First-principles data

When the reaction [C8H17S]* + Mo(CO)6 → [C8H17S]Mo(CO)5* + CO at a full inhibitor layer of 1-octanethiol (bound by OctSH → C8H17S* + ½ H2; 5.6 per nm²) on clean (100) surface of TiN (A = 1.78 nm², P = 10 Pa) is calculated with transition-state theory on optB88-vdW//r2SCAN+rVV10 (remark: not checked against measurements; from a constrained structure, not a true saddle; with estimated vibrations), the log k (base 10, k in s⁻¹) for the surface reaction from the adsorbed state at 250 °C is -83.3.
We ran transition-state theory on rev-vdW-DF2//r2SCAN+rVV10 on the reaction [C4H7O]* + Hf(NMe2)4 → NMe2* + [C4H7O]Hf(NMe2)3* (Hf(NMe2)4 = tetrakis(dimethylamido)hafnium) at a full inhibitor layer of butanal (bound by butanal → C4H7O* + ½ H2; 5.4 per nm²), less one molecule per cell, on clean Pt(111) (A = 1.67 nm², P = 10 Pa) (remark: not checked against measurements; from a constrained structure, not a true saddle; the reference layer relaxed to a lower form; with estimated vibrations) and found that its log k (base 10, k in s⁻¹) for the surface reaction from the adsorbed state at 250 °C is -5.8.
When the reaction O-H* + HfCl4 → O-HfCl3* + HCl at a full inhibitor layer of FC6H4NH2 (bound by FC6H4NH2 + OH* → C6H5NF* + H2O; 3.3 per nm²), less one molecule per cell, on a-HfO2 (6.7 OH/nm²) (supercell area of 1.19 nm²) is calculated with r2SCAN+rVV10 (remark: not checked against measurements; one patch of a glass that a learned potential made), the energy of the transition state with respect to the separated reactants is -1.04 eV, the reaction barrier from the adsorbed state is 1.73 eV, the inhibitor-induced shift in transition-state energy (inhibited minus uninhibited surface, each at its best site) is 0.60 eV, the E(adsorbed products) − E(separated reactants) is -1.35 eV and the E(separated products) − E(separated reactants) is -1.21 eV.
We ran RPBE//r2SCAN+rVV10 on the reaction WF6 → WF5* + F* on clean W(110) (supercell area of 1.13 nm²) (remark: r2SCAN+rVV10 missed its lab check on barriers) and found that its energy of the transition state with respect to the separated reactants is -0.24 eV.
When the reaction Ru(tmm)(CO)3 → Ru(tmm)(CO)2* + CO* (Ru(tmm)(CO)3 = tricarbonyl(trimethylenemethane)ruthenium) at a full inhibitor layer of aniline (bound by aniline → C6H6N* + ½ H2; 4.0 per nm²), less one molecule per cell, on Ru(0001) surface covered by a quarter monolayer of oxygen on hcp sites in a (2×2) pattern (supercell area of 1.76 nm²) is calculated with rev-vdW-DF2//r2SCAN+rVV10 (remark: not checked against measurements), the E(adsorbed products) − E(separated reactants) is -0.69 eV.
When the reaction Mo(CO)2(NO)* + H2 → Mo(CO)(NO)(H2)* + CO (with further changes of bonds, with the co-reactant's H-H bond parted) on hydroxylated monoclinic ZrO2(-111), with 4.5 bridging OH per nm², carrying the product of O-H* + Mo(MeCp)(CO)2(NO) → O-Mo(CO)2(NO)* + MeCpH (1.33 nm² cell) is calculated with r2SCAN+rVV10 (remark: other bonds change too; the reference surface relaxed to a lower form), the length of the new Mo-H bond in the product is 1.85 Å.
When the reaction MoCl5 → MoCl4* + Cl* at a full inhibitor layer of FC6H4NH2 (bound by FC6H4NH2 + OH* → C6H5NF* + H2O; 3.6 per nm²) on a-Al2O3 (7.2 OH/nm²) (A = 1.11 nm², P = 10 Pa) is calculated with transition-state theory on r2SCAN+rVV10 (remark: not checked against measurements; an unconfirmed saddle; one patch of a glass that a learned potential made; the adsorbed precursor is ionized, so this holds only at about one per cell; the product can fall back, so it assumes a further step that takes 1 s; the slab has a lower form; with estimated vibrations), the log10 of the net rate per site in s⁻¹ at 250 °C, ignoring competing reactions is -13.2, the log10 of the net rate per site in s⁻¹ at 400 °C, ignoring competing reactions is -13.3 and the log10 of the net rate per site in s⁻¹ at 550 °C, ignoring competing reactions is -13.4.
When MoCl5 adsorbed on a full inhibitor layer of aniline (bound by aniline → C6H6N* + ½ H2; 3.9 per nm²), less one molecule per cell, on (110) face of molybdenum with a half monolayer of atomic oxygen adsorbed in threefold hollow positions (2×1 periodicity) (supercell area of 1.82 nm²) is calculated with transition-state theory on rev-vdW-DF2//r2SCAN+rVV10 (remark: not checked against measurements; the adsorbed precursor is ionized, so this holds only at about one per cell; with estimated vibrations), the Arrhenius parameter E_a of molecular desorption at 400 °C is 0.89 eV, the common logarithm of k_des in s⁻¹ for the molecularly adsorbed species leaving intact at 250 °C is 8.2, the common logarithm of k_des in s⁻¹ for the molecularly adsorbed species leaving intact at 400 °C is 10.2 and the common logarithm of k_des in s⁻¹ for the molecularly adsorbed species leaving intact at 550 °C is 11.4.
When the reaction SiC5H14N* → SiC4H12N* + CH* + H* at a full inhibitor layer of (dimethylamino)trimethylsilane (bound by SiMe3(NMe2) → SiC5H14N* + ½ H2; 1.9 per nm²) on clean Ir(111) (supercell area of 1.59 nm²) is calculated with optB88-vdW//r2SCAN+rVV10 (remark: r2SCAN+rVV10 missed its lab check on layers' densities and losses; other bonds change too; the products may lie far above their lowest places), the E_rxn, adsorbed final state is -0.75 eV.
When the reaction C6H6N* + H2 → aniline + H* at a full inhibitor layer of aniline (bound by aniline + OH* → C6H6N* + H2O; 2.7 per nm²) on amorphous MoO3 with 4.1 OH per nm² (a model of molybdenum's native oxide) (1.46 nm² cell) is calculated with r2SCAN+rVV10 (remark: this method missed its lab check on layers' densities and losses; a structure isn't fully relaxed; one patch of a glass that a learned potential made), the E(separated products) − E(separated reactants) is 1.18 eV and the by-product desorption energy is 0.78 eV.
When the reaction O-H* + Ru(EtCp)2 → O-Ru(EtCp)* + EtCpH (Ru(EtCp)2 = bis(ethylcyclopentadienyl)ruthenium) at a full inhibitor layer of (dimethylamino)trimethylsilane (bound by SiMe3(NMe2) + H* → SiC3H9* + C2H7N; 2.3 per nm²), less one molecule per cell, on hydroxylated rutile SnO2(110), with 4.7 terminal OH and 4.7 bridging OH per nm² (1.29 nm² cell) is calculated with optB88-vdW//r2SCAN+rVV10 (remark: not checked against measurements; sensitive to the slab's thickness), the E(adsorbed products) − E(separated reactants) is -0.05 eV and the E(separated products) − E(separated reactants) is 1.66 eV.
We ran r2SCAN+rVV10 on the reaction Mo(CO)6 → Mo(CO)5* + CO on (101)-oriented α-cristobalite SiO2 with single ≡Si–OH groups at a surface concentration of 4.9 nm⁻² (supercell area of 1.63 nm²) (remark: this method missed its lab check on barriers) and found that its reaction barrier from the adsorbed state is 1.31 eV and its energy of the transition state with respect to the separated reactants is 0.76 eV.
When the reaction Ru(tmm)(CO)3 → RuC7H6O3* (in which the surface's O-H bond parts; Ru(tmm)(CO)3 = tricarbonyl(trimethylenemethane)ruthenium) at a full inhibitor layer of butanethiol (bound by BuSH + OH* → C4H9S* + H2O; 5.8 per nm²), less one molecule per cell, on hydroxyl-covered hexagonal La2O3(0001) (OH coverage 10.0 nm⁻²) (A = 1.20 nm², P = 10 Pa) is calculated with transition-state theory on ωB97M-V//r2SCAN+rVV10 (remark: not checked against measurements; a higher saddle may lie on the way; an unconfirmed saddle; other bonds change too; the product can fall back, so it assumes a further step that takes 1 s; the slab has a lower form; the surface has many forms, and lower ones may exist; with estimated vibrations), the log10 of the net rate per site in s⁻¹ at 150 °C, ignoring competing reactions is -33.9, the log10 of the net rate per site in s⁻¹ at 250 °C, ignoring competing reactions is -30.4 and the log10 of the net rate per site in s⁻¹ at 350 °C, ignoring competing reactions is -27.9.
When the reaction [C8H17O3P]H* + HfCp(NMe2)3 → [C8H17O3P]Hf(C5H5)(NMe2)2* + HNMe2 (HfCp(NMe2)3 = (cyclopentadienyl)tris(dimethylamido)hafnium) at a full inhibitor layer of octylphosphonic acid (bound by OctPO3H2 + NH2* → PC8H18O3* + NH3; 4.3 per nm²), less one molecule per cell, on a-Si3N4 with 4.3 NH2/nm² and 4.3 NH/nm² (supercell area of 1.16 nm²) is calculated with rev-vdW-DF2//r2SCAN+rVV10 (remark: not checked against measurements; its edge-sharing tetrahedra may be unusually reactive; one patch of a glass that a learned potential made; the reference layer relaxed to a lower form; the slab has a lower form), the energy of the transition state with respect to the separated reactants is 1.22 eV, the reaction barrier from the adsorbed state is 1.85 eV, the E(adsorbed products) − E(separated reactants) is -0.37 eV and the E(separated products) − E(separated reactants) is 0.40 eV.
When the reaction O-H* + Ru(EtCp)(dmpd) → O-Ru(EtCp)* + Hdmpd (Ru(EtCp)(dmpd) = (2,4-dimethylpentadienyl)(ethylcyclopentadienyl)ruthenium) on a-Ta2O5 (4.7 OH/nm²) (A = 1.27 nm², P = 10 Pa) is calculated with transition-state theory on ωB97M-V//r2SCAN+rVV10 (remark: not checked against measurements; one patch of a glass that a learned potential made; the slab has a lower form), the common logarithm of k_des in s⁻¹ for the volatile product at 250 °C is 3.1.
When the reaction HfCl4 → HfCl3* + Cl* at a full inhibitor layer of phenylphosphonic acid (bound by PhPO3H2 → PC6H6O3* + ½ H2; 4.7 per nm²) on clean Cu(111) (A = 1.48 nm², P = 10 Pa) is calculated with transition-state theory on optB88-vdW//r2SCAN+rVV10 (remark: not checked against measurements; from a constrained structure, not a true saddle; the final products' energy is unknown; the inhibitors move aside, over an unknown barrier; the top may be a constrained point on the way into the layer; with estimated vibrations), the log10 of the net rate per site in s⁻¹ at 150 °C, ignoring competing reactions is -37.0, the log10 of the net rate per site in s⁻¹ at 250 °C, ignoring competing reactions is -29.8 and the log10 of the net rate per site in s⁻¹ at 350 °C, ignoring competing reactions is -24.9.
We ran transition-state theory on rev-vdW-DF2//r2SCAN+rVV10 on bis(ethylcyclopentadienyl)ruthenium adsorbed on a full inhibitor layer of butanethiol (bound by BuSH + NH2* → C4H9S* + NH3; 3.4 per nm²), less one molecule per cell, on NH2/H-terminated Si(100)-(2×1) (one of each per dimer, all NH2 on the same side of the dimer row) (supercell area of 1.18 nm²) (remark: not checked against measurements; crowded by its periodic images; with estimated vibrations) and found that its Arrhenius parameter E_a of molecular desorption at 250 °C is 0.95 eV, its common logarithm of k_des in s⁻¹ for the molecularly adsorbed species leaving intact at 150 °C is 6.9, its common logarithm of k_des in s⁻¹ for the molecularly adsorbed species leaving intact at 250 °C is 9.1 and its common logarithm of k_des in s⁻¹ for the molecularly adsorbed species leaving intact at 350 °C is 10.6.
We ran transition-state theory on optB88-vdW//r2SCAN+rVV10 on bis(ethylcyclopentadienyl)ruthenium adsorbed on a full inhibitor layer of aniline (bound by aniline → C6H6N* + ½ H2; 3.0 per nm²) on clean Rh(111) (supercell area of 0.99 nm²) (remark: not checked against measurements; crowded by its periodic images; its electronic state is in doubt; r2SCAN+rVV10's magnetism here may be an artefact; with estimated vibrations) and found that its Arrhenius parameter E_a of molecular desorption at 250 °C is 1.32 eV, its common logarithm of k_des in s⁻¹ for the molecularly adsorbed species leaving intact at 150 °C is 2.5, its common logarithm of k_des in s⁻¹ for the molecularly adsorbed species leaving intact at 250 °C is 5.5 and its common logarithm of k_des in s⁻¹ for the molecularly adsorbed species leaving intact at 350 °C is 7.5.
We ran transition-state theory on rev-vdW-DF2//r2SCAN+rVV10 on the reaction O-H* + Hf(MeCp)2Me(OMe) → O-Hf(MeCp)2Me* + MeOH (Hf(MeCp)2Me(OMe) = methoxo(methyl)bis(methylcyclopentadienyl)hafnium) on a-InGaZnO4 (6.9 OH/nm²) (A = 1.16 nm², P = 10 Pa) (remark: this method missed its lab check on sticking probabilities; one patch of a glass that a learned potential made; the slab has a lower form; with estimated vibrations) and found that its Arrhenius activation energy referenced to the adsorbed state at 250 °C is 0.40 eV, its log k (base 10, k in s⁻¹) for the surface reaction from the adsorbed state at 250 °C is 9.9, its log10 of the backward rate constant (s⁻¹) at 250 °C is 6.1 and its log10 of the reactive uptake coefficient at 250 °C is -0.7.